First-principles data

formula & symmetry & system & theory & remark & DOS near E$_F$ (about ±0.2 eV) [states/eV per atom] \\
\hline
Ta7V6 & R-3m & (10-11) surface, 4.3 Å film & r2SCAN & - & 1.507 \\
TiMo(100) surface & Pmmn, #59 & 8.9 Å thick film & HISS & - & 0.784 \\
Ba2In2Bi2P & C2/m & (010) surface, 8.6 Å film & HSE06 & - & 0.050 \\
YPd$_2$Ge$_2$(100) surface & I4/mmm, #139 & 4.2 Å thick film & r2SCAN & doubtful & 0.609 \\